DFT results

When the reaction SiCl2(g) + Cl* → SiCl3* (insertion in a surface bond) at a surface Ge atom on Cl-covered Ge(001)-2×1 (2.56 nm² cell) is calculated with transition-state theory on RPBE//r2SCAN+rVV10 (remark: not checked against measurements), the decadic logarithm of the rate per available site in 1/s, from the gas phase over the barrier, at 1 Torr and 300 °C is -5.3, the decadic logarithm of the rate per available site in 1/s, from the gas phase over the barrier, at 1 Torr and 400 °C is -4.3 and the decadic logarithm of the rate per available site in 1/s, from the gas phase over the barrier, at 1 Torr and 500 °C is -3.6.